Sr4Te3 in R-3m, -1.6% uniaxial strain along [1-100] by HSE06 → cell volume per atom 40.9 Å^3/atom
TaPtS4 in P2/m, #10, at the lattice parameters of VPtS4 by rev-vdW-DF2 → density of states N(E) averaged over approximately E_F ± 0.2 eV 0.577 states/eV per atom
Y2ReRu2 in Immm, #71 by PBEsol+DMFT → theoretical band-gap energy 0.00 eV
Na4AlGa3O8 in P1, #1, at the lattice parameters of Cu4AlGa3O8 by PBEsol (remark: doubtful) → harmonic mean of the directional hole effective masses 4.450 m₀
Ga4SbAs3 in Cm, #8, [001] axis strained uniaxially by +3% by LDA → strain energy per atom 7.009 meV atom⁻¹, applied uniaxial stress (σ > 0 for tension) 3.130 GPa
Rb2AgLuF6 in Fm-3m by PET-MAD-S 1.6 (machine-learned potential) → bulk elastic modulus 45 GPa
Zr4Ga3Al in Pmm2, #25 by HSE06 → cell volume per atom 19.4 Å^3/atom
Ta2Nb2Cr6CoNi in P2/m by r2SCAN → density of states N(E) averaged over approximately E_F ± 0.4 eV 1.206 states/eV per atom
BaCu2O2 in I41/amd, #141, -3% (110) biaxial strain by PBEsol → mean in-plane normal stress in the tension-positive convention -3.412 GPa
CsSnH in P21/m by PET-MAD-S 1.6 (machine-learned potential) → enthalpy of formation -0.30 eV per atom
GdS2 in P21/c, #14 by HSE06 → maximum local spin moment 6.865 μ_B
Ti2WAl2 in C2/m, -1.2% biaxial strain in the (001) plane by PBEsol → density of states N(E) averaged over approximately E_F ± 0.2 eV 0.659 states/eV per atom, strain energy per atom 4.254 meV atom⁻¹, mean in-plane normal stress in the tension-positive convention -3.813 GPa